Calculated properties

formula, symmetry, case, theory, result
MgLi2SiTe4, #121, +1% uniaxial strain along [100], LDA, E_strained − E_unstrained 0.185 meV/atom; uniaxial stress σ (positive in tension) 0.216 GPa
SiO2, #182, +1.6% uniaxial strain along [0001], PBEsol, E_strained − E_unstrained 2.713 meV/atom; uniaxial stress σ (positive in tension) 3.453 GPa
BSeCl, #38, "+2% uniaxial strain along [010], other dimensions held", LDA, E_strained − E_unstrained 0.349 meV/atom; uniaxial stress σ (positive in tension) 0.297 GPa
fluorite-type SrCl2, #225, "+2.4% biaxial strain in the (111) plane, other dimensions held", r²SCAN, E_strained − E_unstrained 6.741 meV/atom; half-trace of the in-plane stress tensor (compression negative) 1.748 GPa
CdMg4S4Se, I-4m2, -1.5% biaxial strain in the (110) plane, optB86b-vdW, E_strained − E_unstrained 1.755 meV/atom; half-trace of the in-plane stress tensor (compression negative) -0.757 GPa
H3SBr, #160, "+3% uniaxial strain along [1-100], other dimensions held", PBEsol+D4, E_strained − E_unstrained 1.690 meV/atom; uniaxial stress σ (positive in tension) 1.184 GPa
Mg2CdZnTe4, #8, +0.75% uniaxial strain along [010], r²SCAN, E_strained − E_unstrained 0.247 meV/atom; uniaxial stress σ (positive in tension) 0.318 GPa
rock-salt SrO, Fm-3m, -2.4% biaxial strain in the (110) plane, rigid-ion Morse (force field), E_strained − E_unstrained 9.013 meV/atom; half-trace of the in-plane stress tensor (compression negative) -3.653 GPa
In3Ga2P3Sb2, #160, "+3% uniaxial strain along [1-100], other dimensions held", PET-OMat-S+D3(BJ) (machine-learned potential), E_strained − E_unstrained 5.831 meV/atom; uniaxial stress σ (positive in tension) 2.270 GPa
Ge2S3, R-3, -2% uniaxial strain along [0001], r²SCAN+rVV10, E_strained − E_unstrained 0.355 meV/atom; uniaxial stress σ (positive in tension) -0.294 GPa
Cr2Co, Fd-3m, -0.5% biaxial strain in the (111) plane, LDA, E_strained − E_unstrained 0.770 meV/atom; half-trace of the in-plane stress tensor (compression negative) -2.127 GPa
AgC2N3, #62, -1% uniaxial strain along [001], r²SCAN, E_strained − E_unstrained 0.049 meV/atom; uniaxial stress σ (positive in tension) -0.102 GPa
Rb2Sc2F4Br3Cl, #107, -4.5% biaxial strain in the (001) plane, MACE-MPA-0 (machine-learned potential), E_strained − E_unstrained 47.01 meV/atom; half-trace of the in-plane stress tensor (compression negative) -7.249 GPa
Ag3AuTeSe, #146, -0.8% biaxial strain in the (0001) plane, revTPSS, E_strained − E_unstrained 0.907 meV/atom; half-trace of the in-plane stress tensor (compression negative) -0.751 GPa
Ba2ScSbO6, #225, +0.75% biaxial strain in the (001) plane, r²SCAN, E_strained − E_unstrained 1.494 meV/atom; half-trace of the in-plane stress tensor (compression negative) 2.254 GPa
Sr2CaGaN3, #123, +5.4% shear strain between [110] and [001], PET-OMat-S (machine-learned potential), E_strained − E_unstrained 5.870 meV/atom; σ_shear 1.806 GPa